## hydroxylated monoclinic ZrO2 (-111) facet with 4.5 μ-OH groups per nm², N atom (in C4H12N2Zr; bonded to 2 C and Zr, and to Zr of the surface) of the adsorbed product of the step O-H* + O-Zr(NMe2)3* → (O)2Zr(NMe2)2* + HNMe2 (earlier: Zr(NMe2)4 binds at O-H and loses NMe2 as HNMe2), θ = 0.75 nm⁻²
HSE06 ΔSCF on r²SCAN+rVV10 geometries results
remark: not checked against measurements; the product may have lower forms
N 1s CLS (reference: N coordinated to 2 C and 1 Zr in a free Zr(NMe2)4 molecule): -0.27 eV

## pristine p(2×2)-reconstructed Ge(100) with buckled dimers, N atom (in C9H17N2Zr; bonded to 2 C and Zr) of the adsorbed product of the step ZrCp(NMe2)3 → Zr(C5H5)(NMe2)2* + NMe2*, θ = 0.78 nm⁻²
PBEsol ΔSCF on r²SCAN+rVV10 geometries results
remark: not checked against measurements; the product may have lower forms
core-electron binding-energy shift, N 1s, relative to N bonded to 2 C and Zr in ZrCp(NMe2)3 gas, averaged over 3 such sites: 0.43 eV